Task: estimate the vdW-DF-cx result for trigonal YAlN2 (P3m1, trigonal) (biaxially strained by -1.5% in the (10-10) plane, cell otherwise fixed).
Answer: calculated bandgap 1.88 eV

Task: estimate the optB86b-vdW result for hexagonal NbIrCo (P6_3/mmc, hexagonal) (at 4 GPa).
Answer: average volume per atom 13.8 Å³ per atom